Calculated properties

Calculations on SbAs5 [Cm] with EV93 yield a calculated band gap of 0.00 eV.